Computed values

Formula & Symmetry & System & Method & Computed VBM–CBM gap [eV] \\
\hline
monoclinic W$_{2}$Au & C2/m, No. 12 & - & LDA & 0.0 \\
monoclinic CdAsP & C2, No. 5 & - & LDA & 0.6 \\
rhombohedral InGa$_{3}$Al$_{3}$As$_{7}$ & R3m, No. 160 & biaxial ε$_{∥}$ = -0.75%, (0001) plane & r²SCAN & 0.9 \\
monoclinic SbSe$_{2}$ & C2/m, No. 12 & C2 starting geometry & SCAN0 & 1.9 \\
monoclinic VCdBr$_{4}$ & C2/m, No. 12 & FM configuration & HSE06+D3(BJ) & 2.6 \\
triclinic Pt$_{2}$Te$_{2}$Se$_{3}$S$_{5}$ & P1, No. 1 & - & HSE12s & 0.6 \\
hexagonal W$_{2}$MoSe$_{6}$ & P$\bar{6}$m2, No. 187 & biaxial ε$_{∥}$ = +1.5%, (0001) plane & GW (G0W0@HSE06) & 1.5 \\
Sc4SnSiS2 & I-4m2 & - & rev-vdW-DF2+U & 0.0 \\